crystal	space group	method	remark	result
Ru3As2	P-4m2	r2SCAN+rVV10	-	maximum on-site magnetic moment 0.94 Bohr magnetons; magnetisation μ_0M 0.41 T; Fermi-level spin polarization magnitude 46 %; min(E_non-FM) − E_FM 9 meV per magnetic atom
FeSe2	P-421m	r2SCAN meta-GGA	-	maximum on-site magnetic moment 3.20 Bohr magnetons; magnetisation μ_0M 0.00 T; min(E_non-FM) − E_FM -167 meV per magnetic atom
CuCoCr2Te6	P-4m2, no. 115	r2SCAN+rVV10	the magnetic order is undecided	maximum on-site magnetic moment 3.05 Bohr magnetons; magnetisation μ_0M 0.26 T; Fermi-level spin polarization magnitude 11 %; min(E_non-FM) − E_FM 0.0 meV per magnetic atom
CrAu5	C2/m	r2SCAN meta-GGA	-	maximum on-site magnetic moment 3.81 Bohr magnetons; magnetisation μ_0M 0.00 T; Fermi-level spin polarization magnitude 0.00 %; min(E_non-FM) − E_FM -61.7 meV per magnetic atom